1. C10H12CdN10O12 (P-1): r2SCAN+SOC valence-band spin-splitting energy 0.00 meV, valence-band linear Rashba/Dresselhaus spin-splitting coefficient 0.00 eV Å, conduction band spin-splitting energy 0.00 meV, conduction-band spin-splitting coefficient α 0.00 eV Å
2. CsBe2SbBr8 (R-3): r2SCAN+SOC valence-band spin-splitting energy 0.00 meV, valence-band linear Rashba/Dresselhaus spin-splitting coefficient 0.00 eV Å, conduction band spin-splitting energy 0.00 meV, conduction-band spin-splitting coefficient α 0.00 eV Å
3. K2ScF5 (C2/m): r2SCAN+SOC valence-band spin-splitting energy 0.00 meV, valence-band linear Rashba/Dresselhaus spin-splitting coefficient 0.00 eV Å, conduction band spin-splitting energy 0.00 meV, conduction-band spin-splitting coefficient α 0.00 eV Å
4. Rb3ZnCl5 (I4/mcm): r2SCAN+SOC valence-band spin-splitting energy 0.00 meV, valence-band linear Rashba/Dresselhaus spin-splitting coefficient 0.00 eV Å, conduction band spin-splitting energy 0.00 meV, conduction-band spin-splitting coefficient α 0.00 eV Å
5. Rb4MgBr6 (R-3c): r2SCAN+SOC valence-band spin-splitting energy 0.00 meV, valence-band linear Rashba/Dresselhaus spin-splitting coefficient 0.00 eV Å, conduction band spin-splitting energy 0.00 meV, conduction-band spin-splitting coefficient α 0.00 eV Å
6. Cs2I3O8(IO3) (P63): r2SCAN+SOC valence-band spin-splitting energy 0.00 meV, conduction band spin-splitting energy 68 meV, conduction-band spin-splitting coefficient α 0.27 eV Å
7. RbNa2GaO3 (Cmcm): r2SCAN+SOC valence-band spin-splitting energy 0.00 meV, valence-band linear Rashba/Dresselhaus spin-splitting coefficient 0.00 eV Å, conduction band spin-splitting energy 0.00 meV, conduction-band spin-splitting coefficient α 0.00 eV Å
8. RbPd2O3 (R-3m): r2SCAN+SOC valence-band spin-splitting energy 0.00 meV, valence-band linear Rashba/Dresselhaus spin-splitting coefficient 0.00 eV Å, conduction band spin-splitting energy 0.00 meV, conduction-band spin-splitting coefficient α 0.00 eV Å
9. CaAl2TeO6 (C2/c): r2SCAN+SOC valence-band spin-splitting energy 0.00 meV, valence-band linear Rashba/Dresselhaus spin-splitting coefficient 0.00 eV Å, conduction band spin-splitting energy 0.00 meV, conduction-band spin-splitting coefficient α 0.00 eV Å
10. KNaY2F8 (Pmmm): r2SCAN+SOC valence-band spin-splitting energy 0.00 meV, valence-band linear Rashba/Dresselhaus spin-splitting coefficient 0.00 eV Å, conduction band spin-splitting energy 0.00 meV, conduction-band spin-splitting coefficient α 0.00 eV Å
11. RbBa3BiO6 (R-3c): r2SCAN+SOC valence-band spin-splitting energy 0.00 meV, valence-band linear Rashba/Dresselhaus spin-splitting coefficient 0.00 eV Å, conduction band spin-splitting energy 0.00 meV, conduction-band spin-splitting coefficient α 0.00 eV Å
12. TlTiSbO4 (P21/m): r2SCAN+SOC valence-band spin-splitting energy 0.00 meV, valence-band linear Rashba/Dresselhaus spin-splitting coefficient 0.00 eV Å, conduction band spin-splitting energy 0.00 meV, conduction-band spin-splitting coefficient α 0.00 eV Å
13. scheelite lutetium vanadate: r2SCAN+SOC valence-band spin-splitting energy 0.00 meV, valence-band linear Rashba/Dresselhaus spin-splitting coefficient 0.00 eV Å, conduction band spin-splitting energy 0.00 meV, conduction-band spin-splitting coefficient α 0.00 eV Å
14. K2CdCl4 (Pbam): r2SCAN+SOC valence-band spin-splitting energy 0.00 meV, valence-band linear Rashba/Dresselhaus spin-splitting coefficient 0.00 eV Å, conduction band spin-splitting energy 0.00 meV, conduction-band spin-splitting coefficient α 0.00 eV Å
15. cyanobenzene (C2/c): r2SCAN+SOC valence-band spin-splitting energy 0.00 meV, valence-band linear Rashba/Dresselhaus spin-splitting coefficient 0.00 eV Å, conduction band spin-splitting energy 0.00 meV, conduction-band spin-splitting coefficient α 0.00 eV Å
16. C13H14BClN4O4 (P-1): r2SCAN+SOC valence-band spin-splitting energy 0.00 meV, valence-band linear Rashba/Dresselhaus spin-splitting coefficient 0.00 eV Å, conduction band spin-splitting energy 0.00 meV, conduction-band spin-splitting coefficient α 0.00 eV Å